Computed values

Q: What does HSE06 on r2SCAN geometries give for an O atom (bonded to 3 In and 1 Zn; 3.04 Å from the defect) at an O vacancy holding two H (charge 0; as two H on metals; the missing O was bonded to 3 In and 1 Ga; nearest metals Ga at 1.8 Å, In at 2.3 Å, In at 2.4 Å, In at 2.5 Å and In at 3.6 Å) in amorphous phase of In-Ga-Zn-O with 10:1:1 cation stoichiometry (remark: such values missed their lab check; a learned potential made the glass; includes a lasting rearrangement of the glass)?
A: The NQCC C_Q for ¹⁷O is 3.44 MHz.

Q: What does DFT (r2SCAN) give for an O atom (bonded to 1 In and 2 Ga; 3.30 Å from the defect) at interstitial H (charge -1; as a hydroxyl; nearest metals Ga at 2.6 Å, Ga at 2.6 Å, Ga at 2.8 Å, Ga at 2.8 Å and In at 3.0 Å) in amorphous In-Ga-O with In:Ga = 1:5 (remark: such values missed their lab check; a learned potential made the glass; the structure isn't a minimum in HSE06; metals trap two of the electrons, and in HSE06 such forms are almost never as stable as charge +1; includes a lasting rearrangement of the glass)?
A: The NQCC C_Q for ¹⁷O is 6.32 MHz and the electric field gradient asymmetry parameter is 0.27.